DFT results

Th3Si2 (P4/mbm), (101) surface, 7.3 Å film by DFT-PBEsol => density of states within about 0.2 eV of the Fermi level 0.927 states/eV per atom
monoclinic ordered Hf₀.₅Ti₀.₅GeSi (C2, #5), (100) slab, slab thickness = 8.8 Å by DFT (LDA) => density of states within about 0.2 eV of the Fermi level 0.515 states/eV per atom